First-principles data

## Cd2SiS4 [I-4]
DFT-r2SCAN results
E$_{form}$: -0.78 eV per atom

## LiCu$_{2}$VS$_{4}$ [Fmm2, orthorhombic]
DFT-r2SCAN results
E$_{form}$: -0.89 eV per atom